compound	symmetry	functional	remark	energy of mixing ΔE_mix (reference states: NbP and TaP, both in space group I41md) [meV atom⁻¹]
Ta3NbP4	C2	GGA-PBE	-	-0.559
TaNb3P4	C2	GGA-PBEsol	doubtful: it includes the strain energy of another functional's geometry	-1.291
TaNbP2	Pc	HSE	doubtful: it includes the strain energy of another functional's geometry	-1.062